Simulation summary

| Formula | Space group | Case | Method | Remark | Result | expt. |
|---|---|---|---|---|---|---|
| IrSb | P6_3/mmc, #194 | - | DFT-r2SCAN | - | intrinsic resistivity at 300 K 23.0 μΩ cm | - |
| LuMnO3 | Pnma | - | r²SCAN+U | - | maximum phonon wavenumber 664 cm^-1; maximum ωLO(Γ) 664 cm^-1; average phonon frequency 338 cm^-1; TD derived from the average phonon frequency 648 K; maximum phonon gap 0 cm^-1; vibrational energy at 0 K 62.8 meV per atom | - |
| BaGaGeH | P3m1, #156 | - | DFT-r2SCAN | without LO-TO splitting | ω_max(Γ) 1207 cm^-1 | - |
| Ba2Ho(BO3)2Cl | P2_1/m, #11 | - | DFT-r2SCAN | - | vibrational Helmholtz free energy at 50 K 78 meV per atom; vibrational Helmholtz free energy at 100 K 75 meV per atom; vibrational Helmholtz free energy at 200 K 62 meV per atom; vibrational Helmholtz free energy at 298 K 42 meV per atom; vibrational Helmholtz free energy at 600 K -55 meV per atom; vibrational Helmholtz free energy at 1000 K -237 meV per atom | - |
| ordered Hg0.5Cd0.5Se | Pmn2_1, #31 | hole carriers | r²SCAN + spin-orbit coupling | The undoped crystal's own electrons and holes change the coefficient by 10 μV/K or more up to 10¹⁸ per cm³ at 300 K, up to 10¹⁹ at 600 K and up to 10²⁰ at 900 K, and the second set's often at heavier doping and lower temperature too. Those values, of which some even have their sign reversed, hang on the gap, and on giving electrons and holes the same relaxation time. r2SCAN usually makes a gap too narrow. HSE06 gives these bands a gap of 0.56 eV | Seebeck coefficient at 900 K and a carrier concentration of 1e+18 cm⁻³ -99 uV/K; Seebeck coefficient at 900 K and a carrier concentration of 1e+19 cm⁻³ -12 uV/K; Seebeck coefficient at 900 K and a carrier concentration of 1e+20 cm⁻³ 247 uV/K; Seebeck coefficient at 900 K and a carrier concentration of 1e+21 cm⁻³ 124 uV/K | - |
| β-dialuminium titanium pentaoxide | Cmcm, #63 | temperature: 600 K | DFT-r2SCAN | - | phonon frequency at which cumulative κ_lat reaches 50% of the total 91 cm^-1; phonon frequency at which cumulative κ_lat reaches 90% of the total 419 cm^-1 | - |
| beta-gallium monoselenide | P6_3/mmc, #194 | - | DFT-HSE06 | - | electronic contribution to the dielectric constant 6.60; optical refractive index 2.57; optical birefringence 0.347; below-gap reflectance 0.193; electronic polarisability 7.64 Å³ per formula unit | electronic permittivity 7.44 (hexagonal, in the basal plane); GaSe (P-6m2): size of the birefringence 0.34; GaSe (phase not stated): refractive index 3 (at 514 nm, coarsely rounded value) |
| sternbergite (AgFe2S3) | Cmce | - | DFT-HSE06 | - | electronic contribution to the dielectric constant 7.83; optical refractive index 2.80; optical birefringence 0.519; below-gap reflectance 0.224; electronic polarisability 20.5 Å³ per formula unit | - |
| GaGeSe | R-3m, #166 | - | r²SCAN+rVV10 | without LO-TO splitting | ω_max(Γ) 308 cm^-1 | - |
| TiSnO4 | Cm, #8 | CB electrons | HSE06 + spin-orbit coupling | - | Seebeck coefficient at 600 K and a carrier concentration of 1e+18 cm⁻³ -620 uV/K; Seebeck coefficient at 600 K and a carrier concentration of 1e+19 cm⁻³ -423 uV/K; Seebeck coefficient at 600 K and a carrier concentration of 1e+20 cm⁻³ -234 uV/K; Seebeck coefficient at 600 K and a carrier concentration of 1e+21 cm⁻³ -87 uV/K | - |
| Ti3RuO8 | Immm, #71 | - | DFT-r2SCAN | has imaginary modes | minimum phonon frequency (negative if imaginary) -92 cm^-1 | - |
| 1T-ZrS2 | P-3m1 | - | r²SCAN+rVV10 | - | theoretical band-gap energy 1.16 eV | band gap 1.82 eV |
| matlockite-type calcium hydride bromide | - | CB electrons | HSE06 + spin-orbit coupling | - | Seebeck coefficient at 300 K and a carrier concentration of 1e+18 cm⁻³ -524 uV/K; Seebeck coefficient at 300 K and a carrier concentration of 1e+19 cm⁻³ -329 uV/K; Seebeck coefficient at 300 K and a carrier concentration of 1e+20 cm⁻³ -154 uV/K; Seebeck coefficient at 300 K and a carrier concentration of 1e+21 cm⁻³ -41 uV/K | - |
| CuMg2InSe4 | Cm, #8 | CB electrons | r²SCAN + spin-orbit coupling | The undoped crystal's own electrons and holes change the coefficient by 10 μV/K or more up to 10¹⁸ per cm³ at 600 K and up to 10¹⁹ at 900 K, and the second set's often at heavier doping and lower temperature too. Those values hang on the gap, and on giving electrons and holes the same relaxation time. r2SCAN usually makes a gap too narrow. HSE06 gives these bands a gap of 1.02 eV | Seebeck coefficient at 300 K and a carrier concentration of 1e+18 cm⁻³ -226 uV/K; Seebeck coefficient at 300 K and a carrier concentration of 1e+19 cm⁻³ -84 uV/K; Seebeck coefficient at 300 K and a carrier concentration of 1e+20 cm⁻³ -29 uV/K | - |
| MgGa2SnAs4 | I-42m, #121 | - | r²SCAN and r²SCAN+rVV10 | signs depend on the cell's orientation | r63 Pockels coefficient -2.97 pm/V; r41 Pockels coefficient -2.73 pm/V | - |
| Ca4MgSe5 | R-3m, #166 | temperature: 600 K | r²SCAN+rVV10 | - | size of cubic forces relative to harmonic forces in per cent for classical thermal motion 27; percentage contribution of four-phonon processes to the scattering of heat-carrying phonons 21; tunnelling contribution as a percentage of thermal conductivity 14 | - |